Calculated properties

Ti3Mo [Cmcm]; LAK (remark: doubtful: it includes the strain energy of another functional's geometry); energy relative to the Immm structure 35.49 meV/atom
orthorhombic Pb₂SnS₃ [Pmmn, orthorhombic]; SevenNet-0 (machine-learned potential); energy relative to the Immm structure -8.55 meV/atom